Relaxed structures from a DFT study of these cases:
- tris(acetylacetonato)ruthenium adsorbed on bare Ru(0001)
- the reaction Ru(acac)3 → Ru(acac)2* + acac* (Ru(acac)3 = tris(acetylacetonato)ruthenium) on bare Ru(0001)
- the reaction Ru(acac)3 → C15H20O6Ru* + H* (by C-H scission; Ru(acac)3 = tris(acetylacetonato)ruthenium) on bare Ru(0001)

They can include metastable forms and reference structures, such as a clean host or a free molecule. Learned potentials proposed many of the starting structures, and made any amorphous part.

A slab (C15H21O6Ru101), relaxed in r2SCAN+rVV10 with the first 50 atoms held:
143
Lattice="13.485 0 0 -6.7425 11.6784 0 0 0 30" pbc="T T F"
Ru 0 1.557 6
Ru 2.697 1.557 6
Ru 5.394 1.557 6
Ru 8.091 1.557 6
Ru 10.788 1.557 6
Ru -1.349 3.893 6
Ru 1.348 3.893 6
Ru 4.045 3.893 6
Ru 6.742 3.893 6
Ru 9.439 3.893 6
Ru -2.697 6.229 6
Ru 0 6.229 6
Ru 2.697 6.229 6
Ru 5.394 6.229 6
Ru 8.091 6.229 6
Ru -4.046 8.564 6
Ru -1.349 8.564 6
Ru 1.348 8.564 6
Ru 4.045 8.564 6
Ru 6.742 8.564 6
Ru -5.394 10.9 6
Ru -2.697 10.9 6
Ru 0 10.9 6
Ru 2.697 10.9 6
Ru 5.394 10.9 6
Ru 1.348 0.779 8.126
Ru 4.045 0.779 8.126
Ru 6.742 0.779 8.126
Ru 9.439 0.779 8.126
Ru 12.136 0.779 8.126
Ru 0 3.114 8.126
Ru 2.697 3.114 8.126
Ru 5.394 3.114 8.126
Ru 8.091 3.114 8.126
Ru 10.788 3.114 8.126
Ru -1.349 5.45 8.126
Ru 1.348 5.45 8.126
Ru 4.045 5.45 8.126
Ru 6.742 5.45 8.126
Ru 9.439 5.45 8.126
Ru -2.697 7.786 8.126
Ru 0 7.786 8.126
Ru 2.697 7.786 8.126
Ru 5.394 7.786 8.126
Ru 8.091 7.786 8.126
Ru -4.046 10.121 8.126
Ru -1.349 10.121 8.126
Ru 1.348 10.121 8.126
Ru 4.045 10.121 8.126
Ru 6.742 10.121 8.126
Ru 2.689 1.558 10.237
Ru 4.046 3.9 10.24
Ru -0.022 6.222 10.249
Ru -1.351 8.564 10.241
Ru 4.049 8.569 10.243
Ru 6.735 8.571 10.25
Ru -5.402 10.892 10.246
Ru -2.703 10.904 10.243
Ru -0.004 10.91 10.247
Ru 2.695 10.904 10.248
Ru 0.003 1.56 10.264
Ru 5.397 1.558 10.254
Ru 8.089 1.552 10.251
Ru 10.784 1.556 10.252
Ru -1.347 3.894 10.263
Ru 1.358 3.901 10.259
Ru 6.738 3.898 10.253
Ru 9.449 3.9 10.26
Ru -2.697 6.222 10.259
Ru 2.707 6.242 10.251
Ru 5.399 6.235 10.259
Ru 8.089 6.228 10.254
Ru -4.047 8.569 10.262
Ru 1.35 8.566 10.258
Ru 5.393 10.904 10.253
Ru 1.322 0.747 12.289
Ru 9.466 0.742 12.287
Ru 12.131 0.744 12.292
Ru 4.013 0.778 12.311
Ru 2.733 3.062 12.319
Ru 5.372 3.109 12.299
Ru 8.12 3.134 12.311
Ru 10.772 3.092 12.301
Ru 4.041 5.473 12.343
Ru 6.763 5.492 12.287
Ru 9.403 5.491 12.287
Ru 1.355 5.604 12.306
Ru -2.718 7.813 12.292
Ru 0.015 7.806 12.288
Ru 2.688 7.82 12.297
Ru 5.391 7.809 12.294
Ru 8.087 7.789 12.303
Ru -4.055 10.099 12.291
Ru -1.354 10.072 12.28
Ru 1.356 10.112 12.293
Ru 4.043 10.135 12.309
Ru 6.738 10.126 12.304
Ru 6.732 0.744 12.392
Ru -0.019 3.082 12.361
Ru -1.384 5.492 12.494
H 8.201 3.599 14.237
Ru 1.654 4.091 14.228
O 5.52 2.943 14.338
O 4.029 0.517 14.409
C 6.542 2.133 14.41
H 10.673 2.774 14.386
O -0.25 3.469 14.401
C -1.298 4.362 14.424
O 3.555 5.006 14.433
C 6.394 0.7 14.598
C -1.142 5.766 14.703
H 6.157 5.566 14.798
C 7.822 2.754 14.889
C 5.095 0.192 14.98
C 10.97 3.675 14.974
H -2.068 6.266 14.975
H 7.233 0.225 15.095
H 8.615 2.032 15.063
H 10.125 4.355 15.056
H 5.138 6.969 15.089
C 0.02 6.398 15.281
H -0.94 8.318 15.309
O 1.141 5.866 15.41
C 4.222 5.101 15.535
C 5.416 5.989 15.493
H 7.598 3.307 15.811
H 0.77 8.318 15.831
C -0.172 7.771 15.858
H 11.219 3.263 15.961
O 1.904 3.28 16.122
H -2.586 10.295 16.074
C -1.757 10.993 16.189
H -0.827 10.464 16.389
H 5.875 6.108 16.473
C 3.9 4.436 16.714
C 2.844 3.541 16.931
H -0.491 7.671 16.902
H -1.97 11.635 17.052
H 4.576 4.596 17.543
H 2.643 1.738 18.037
C 2.767 2.803 18.24
H 1.878 3.129 18.785
H 3.647 2.963 18.86

A slab (C15H21O6Ru101), relaxed in r2SCAN+rVV10 with the first 50 atoms held:
143
Lattice="13.485 0 0 -6.7425 11.6784 0 0 0 30" pbc="T T F"
Ru 0 1.557 6
Ru 2.697 1.557 6
Ru 5.394 1.557 6
Ru 8.091 1.557 6
Ru 10.788 1.557 6
Ru -1.348 3.893 6
Ru 1.348 3.893 6
Ru 4.045 3.893 6
Ru 6.742 3.893 6
Ru 9.44 3.893 6
Ru -2.697 6.228 6
Ru 0 6.228 6
Ru 2.697 6.228 6
Ru 5.394 6.228 6
Ru 8.091 6.228 6
Ru -4.045 8.564 6
Ru -1.348 8.564 6
Ru 1.348 8.564 6
Ru 4.045 8.564 6
Ru 6.742 8.564 6
Ru -5.394 10.9 6
Ru -2.697 10.9 6
Ru 0 10.9 6
Ru 2.697 10.9 6
Ru 5.394 10.9 6
Ru 1.348 0.779 8.126
Ru 4.045 0.779 8.126
Ru 6.742 0.779 8.126
Ru 9.44 0.779 8.126
Ru 12.136 0.779 8.126
Ru 0 3.114 8.126
Ru 2.697 3.114 8.126
Ru 5.394 3.114 8.126
Ru 8.091 3.114 8.126
Ru 10.788 3.114 8.126
Ru -1.348 5.45 8.126
Ru 1.348 5.45 8.126
Ru 4.045 5.45 8.126
Ru 6.742 5.45 8.126
Ru 9.44 5.45 8.126
Ru -2.697 7.786 8.126
Ru 0 7.786 8.126
Ru 2.697 7.786 8.126
Ru 5.394 7.786 8.126
Ru 8.091 7.786 8.126
Ru -4.045 10.121 8.126
Ru -1.348 10.121 8.126
Ru 1.348 10.121 8.126
Ru 4.045 10.121 8.126
Ru 6.742 10.121 8.126
Ru 2.689 1.558 10.237
Ru 4.046 3.9 10.241
Ru -0.022 6.222 10.249
Ru -1.351 8.564 10.241
Ru 4.048 8.568 10.243
Ru 6.735 8.571 10.25
Ru -5.401 10.892 10.246
Ru -2.702 10.904 10.243
Ru -0.004 10.91 10.247
Ru 2.695 10.904 10.249
Ru 0.003 1.561 10.265
Ru 5.397 1.558 10.254
Ru 8.089 1.551 10.251
Ru 10.784 1.556 10.252
Ru -1.346 3.894 10.263
Ru 1.358 3.901 10.258
Ru 6.737 3.898 10.252
Ru 9.449 3.9 10.259
Ru -2.697 6.222 10.259
Ru 2.707 6.242 10.251
Ru 5.398 6.235 10.259
Ru 8.089 6.228 10.254
Ru -4.048 8.569 10.263
Ru 1.35 8.566 10.258
Ru 5.393 10.904 10.253
Ru 1.321 0.747 12.289
Ru 9.466 0.742 12.287
Ru 12.131 0.744 12.292
Ru 4.012 0.778 12.311
Ru 2.733 3.062 12.319
Ru 5.373 3.109 12.299
Ru 8.119 3.134 12.309
Ru 10.771 3.093 12.301
Ru 4.042 5.472 12.343
Ru 6.763 5.491 12.287
Ru 9.402 5.491 12.287
Ru 1.356 5.603 12.305
Ru -2.718 7.813 12.292
Ru 0.015 7.807 12.288
Ru 2.689 7.819 12.297
Ru 5.391 7.809 12.295
Ru 8.087 7.789 12.303
Ru -4.055 10.099 12.291
Ru -1.354 10.072 12.28
Ru 1.357 10.112 12.293
Ru 4.043 10.135 12.309
Ru 6.738 10.126 12.304
Ru 6.733 0.744 12.392
Ru -0.019 3.082 12.361
Ru -1.384 5.492 12.494
H 8.196 3.594 14.246
Ru 1.654 4.087 14.229
O 5.521 2.939 14.34
O 4.027 0.516 14.411
C 6.542 2.128 14.414
H 10.67 2.782 14.384
O -0.252 3.47 14.401
C -1.297 4.367 14.426
O 3.557 4.997 14.433
C 6.393 0.695 14.596
C -1.139 5.771 14.703
H 6.156 5.553 14.799
C 7.821 2.748 14.896
C 5.095 0.187 14.978
C 10.969 3.681 14.976
H -2.064 6.272 14.975
H 7.233 0.217 15.091
H 8.616 2.026 15.065
H 10.126 4.363 15.06
H 5.144 6.959 15.098
C 0.025 6.406 15.272
H -0.943 8.322 15.298
O 1.146 5.873 15.401
C 4.219 5.094 15.538
C 5.418 5.976 15.497
H 7.597 3.294 15.822
C -0.163 7.784 15.838
H 0.776 8.334 15.787
H 11.219 3.266 15.96
O 1.889 3.288 16.126
H -2.584 10.287 16.072
C -1.754 10.984 16.186
H -0.824 10.453 16.379
H 5.879 6.089 16.477
C 3.89 4.436 16.719
C 2.826 3.55 16.938
H -0.461 7.695 16.888
H -1.961 11.623 17.051
H 4.563 4.597 17.55
H 2.71 1.748 18.056
C 2.737 2.821 18.251
H 1.796 3.077 18.742
H 3.568 3.052 18.914

A slab (C15H21O6Ru101), relaxed in r2SCAN+rVV10 with the first 50 atoms held:
143
Lattice="13.485 0 0 -6.7425 11.6784 0 0 0 30" pbc="T T F"
Ru 0 1.557 6
Ru 2.697 1.557 6
Ru 5.394 1.557 6
Ru 8.091 1.557 6
Ru 10.788 1.557 6
Ru -1.348 3.893 6
Ru 1.348 3.893 6
Ru 4.045 3.893 6
Ru 6.742 3.893 6
Ru 9.44 3.893 6
Ru -2.697 6.228 6
Ru 0 6.228 6
Ru 2.697 6.228 6
Ru 5.394 6.228 6
Ru 8.091 6.228 6
Ru -4.045 8.564 6
Ru -1.348 8.564 6
Ru 1.348 8.564 6
Ru 4.045 8.564 6
Ru 6.742 8.564 6
Ru -5.394 10.9 6
Ru -2.697 10.9 6
Ru 0 10.9 6
Ru 2.697 10.9 6
Ru 5.394 10.9 6
Ru 1.348 0.779 8.126
Ru 4.045 0.779 8.126
Ru 6.742 0.779 8.126
Ru 9.44 0.779 8.126
Ru 12.136 0.779 8.126
Ru 0 3.114 8.126
Ru 2.697 3.114 8.126
Ru 5.394 3.114 8.126
Ru 8.091 3.114 8.126
Ru 10.788 3.114 8.126
Ru -1.348 5.45 8.126
Ru 1.348 5.45 8.126
Ru 4.045 5.45 8.126
Ru 6.742 5.45 8.126
Ru 9.44 5.45 8.126
Ru -2.697 7.786 8.126
Ru 0 7.786 8.126
Ru 2.697 7.786 8.126
Ru 5.394 7.786 8.126
Ru 8.091 7.786 8.126
Ru -4.045 10.121 8.126
Ru -1.348 10.121 8.126
Ru 1.348 10.121 8.126
Ru 4.045 10.121 8.126
Ru 6.742 10.121 8.126
Ru -0.002 1.547 10.241
Ru 2.697 1.557 10.249
Ru 5.399 1.559 10.246
Ru -1.354 3.894 10.228
Ru 1.352 3.904 10.229
Ru 0 6.226 10.246
Ru 5.394 6.232 10.248
Ru 8.093 6.229 10.245
Ru -4.049 8.563 10.247
Ru 1.348 8.568 10.25
Ru 6.733 8.557 10.246
Ru -5.379 10.904 10.229
Ru 8.092 1.559 10.253
Ru 10.794 1.552 10.26
Ru 4.05 3.896 10.272
Ru 6.74 3.887 10.255
Ru 9.436 3.892 10.266
Ru -2.696 6.23 10.251
Ru 2.698 6.229 10.251
Ru -1.347 8.56 10.262
Ru 4.037 8.563 10.257
Ru -2.689 10.902 10.252
Ru 0.011 10.897 10.252
Ru 2.696 10.902 10.252
Ru 5.39 10.899 10.255
Ru 1.434 0.811 12.334
Ru 4.089 0.763 12.296
Ru 6.751 0.777 12.303
Ru 9.401 0.798 12.298
Ru -0.021 3.134 12.288
Ru 2.717 3.111 12.316
Ru 5.405 3.12 12.306
Ru 8.089 3.113 12.307
Ru 10.742 3.126 12.292
Ru -1.352 5.448 12.317
Ru 4.044 5.426 12.294
Ru 6.738 5.402 12.286
Ru 9.433 5.424 12.293
Ru 1.349 5.452 12.287
Ru -2.684 7.802 12.312
Ru 0.003 7.791 12.318
Ru 2.656 7.759 12.315
Ru 8.125 7.768 12.343
Ru -1.333 10.129 12.301
Ru 1.32 10.145 12.294
Ru 4.025 10.136 12.321
Ru 6.813 10.138 12.271
Ru -3.989 10.157 12.279
Ru 12.131 0.798 12.366
Ru 5.37 7.759 12.371
H -1.35 7.007 13.396
O 12.444 1.447 14.242
C 1.341 1.904 14.282
C -0.056 2.444 14.299
H 2.096 2.733 14.337
O 7.193 9.927 14.303
H 2.358 8.089 14.417
C 7.059 8.589 14.413
O 4.294 9.969 14.425
C 8.248 7.824 14.542
C 5.745 7.977 14.521
C 4.484 8.634 14.483
H 8.144 6.819 14.938
H -4.362 8.367 14.882
H 5.741 6.984 14.956
C 3.283 7.906 15.014
H 3.795 1.339 15.131
H 3.447 6.834 15.105
Ru 5.816 11.238 15.14
C 1.681 0.94 15.306
H -1.39 3.834 15.258
C -0.383 3.435 15.393
H 0.325 4.266 15.375
H -3.368 11.393 15.724
C 3.1 0.77 15.752
O 0.808 0.284 15.939
H 3.031 8.339 15.99
O 11.095 0.559 16.093
H -0.332 2.938 16.371
H 8.454 0.755 16.489
O 5.919 9.874 16.589
H 3.18 1.105 16.79
C 10.38 0.054 17.011
C 9.145 0.84 17.334
H 9.396 1.896 17.432
C 5.042 9.742 17.519
C 3.926 10.548 17.713
H 5.358 7.664 17.852
H 8.65 0.486 18.236
C 5.312 8.587 18.436
H 3.258 10.278 18.519
H 6.29 8.716 18.903
H 4.553 8.489 19.208

A slab (C15H21O6Ru101), relaxed in r2SCAN+rVV10 with the first 50 atoms held:
143
Lattice="13.485 0 0 -6.7425 11.6784 0 0 0 30" pbc="T T F"
Ru 0 1.557 6
Ru 2.697 1.557 6
Ru 5.394 1.557 6
Ru 8.091 1.557 6
Ru 10.788 1.557 6
Ru -1.349 3.893 6
Ru 1.348 3.893 6
Ru 4.045 3.893 6
Ru 6.742 3.893 6
Ru 9.439 3.893 6
Ru -2.697 6.229 6
Ru 0 6.229 6
Ru 2.697 6.229 6
Ru 5.394 6.229 6
Ru 8.091 6.229 6
Ru -4.046 8.564 6
Ru -1.349 8.564 6
Ru 1.348 8.564 6
Ru 4.045 8.564 6
Ru 6.742 8.564 6
Ru -5.394 10.9 6
Ru -2.697 10.9 6
Ru 0 10.9 6
Ru 2.697 10.9 6
Ru 5.394 10.9 6
Ru 1.348 0.779 8.126
Ru 4.045 0.779 8.126
Ru 6.742 0.779 8.126
Ru 9.439 0.779 8.126
Ru 12.136 0.779 8.126
Ru 0 3.114 8.126
Ru 2.697 3.114 8.126
Ru 5.394 3.114 8.126
Ru 8.091 3.114 8.126
Ru 10.788 3.114 8.126
Ru -1.349 5.45 8.126
Ru 1.348 5.45 8.126
Ru 4.045 5.45 8.126
Ru 6.742 5.45 8.126
Ru 9.439 5.45 8.126
Ru -2.697 7.786 8.126
Ru 0 7.786 8.126
Ru 2.697 7.786 8.126
Ru 5.394 7.786 8.126
Ru 8.091 7.786 8.126
Ru -4.046 10.121 8.126
Ru -1.349 10.121 8.126
Ru 1.348 10.121 8.126
Ru 4.045 10.121 8.126
Ru 6.742 10.121 8.126
Ru 8.097 1.55 10.245
Ru 5.401 1.564 10.244
Ru -1.355 3.89 10.247
Ru 1.35 3.888 10.241
Ru 4.045 3.885 10.243
Ru 0.005 6.226 10.246
Ru 2.689 6.223 10.24
Ru 8.097 6.236 10.248
Ru 1.346 8.566 10.245
Ru 4.044 8.569 10.248
Ru 6.745 8.551 10.245
Ru -0.001 10.895 10.245
Ru 0.002 1.564 10.271
Ru 2.698 1.566 10.25
Ru 10.786 1.555 10.258
Ru 6.744 3.89 10.253
Ru 9.442 3.892 10.258
Ru -2.701 6.241 10.257
Ru 5.394 6.227 10.251
Ru -4.054 8.565 10.26
Ru -1.355 8.565 10.252
Ru -5.404 10.896 10.275
Ru -2.694 10.902 10.264
Ru 2.7 10.897 10.25
Ru 5.395 10.9 10.266
Ru 4.118 0.782 12.299
Ru 6.766 0.776 12.291
Ru 9.417 0.767 12.292
Ru 12.12 0.765 12.346
Ru 1.339 0.883 12.333
Ru 5.441 3.136 12.287
Ru 8.087 3.104 12.298
Ru 10.758 3.132 12.292
Ru -0.034 3.16 12.315
Ru 6.74 5.407 12.282
Ru 9.443 5.414 12.292
Ru -1.386 5.476 12.285
Ru 1.365 5.496 12.285
Ru 4.059 5.454 12.278
Ru -2.668 7.784 12.312
Ru 0.004 7.789 12.291
Ru 2.684 7.788 12.291
Ru 5.356 7.751 12.275
Ru -3.994 10.137 12.334
Ru -1.31 10.131 12.283
Ru 1.343 10.11 12.307
Ru 3.995 10.114 12.289
Ru 2.762 3.142 12.434
Ru 6.637 10.048 12.351
Ru 8.077 7.71 12.489
O 1.544 1.38 14.34
C 2.666 2.151 14.397
O 0.072 3.672 14.386
C 7.152 8.134 14.441
O 6.622 9.408 14.396
Ru -5.801 11.101 14.438
O 12.615 0.461 14.5
H 4.199 0.579 14.462
O -3.996 10.132 14.501
C 2.454 3.566 14.612
H 5.184 7.265 14.72
C 8.556 7.898 14.661
C -3.866 8.839 14.717
H 11.174 2.687 14.804
C 1.162 4.164 14.816
H 10.134 1.265 14.887
C 3.855 1.477 15.022
H 3.289 4.11 15.04
H 4.701 2.153 15.129
H 6.527 6.165 15.087
H 8.804 6.925 15.071
C 6.194 7.204 15.147
H -1.758 9.085 15.065
H -2.332 7.409 15.24
C 10.916 1.816 15.424
H 0.237 6.003 15.391
C -2.585 8.458 15.399
C 12.123 0.962 15.584
C 1.066 5.369 15.708
H 1.99 5.947 15.712
H 3.558 1.077 16.001
H 6.121 7.509 16.199
H 10.528 2.165 16.379
H -2.733 8.626 16.475
O -5.667 11.067 16.483
H 0.867 5.024 16.73
C 12.631 0.741 16.867
C -6.485 11.663 17.255
H 12.073 1.203 17.668
C -6.176 11.512 18.718
H 1.579 0.195 18.911
H 7.294 10.451 18.979
H -0.137 0.369 19.35
